Computed values

[DFT-r2SCAN] monoclinic Ti7P4 (C2/m): bulk modulus K = 160 GPa
[DFT-r2SCAN] Ca3In4Sn (Cmcm): bulk modulus K = 42 GPa
[r2SCAN+rVV10] monoclinic C10H15NO2S (P2_1): bulk modulus K = 11 GPa
[DFT-r2SCAN] monoclinic Sc2BaO4 (C2/c): bulk modulus K = 129 GPa